DFT results

At the r2SCAN+U, at the ground state's structure level, NaYI4 (P2/c) shows an estimated depth of Ce³⁺'s 5d level below the conduction band of 0.80 eV.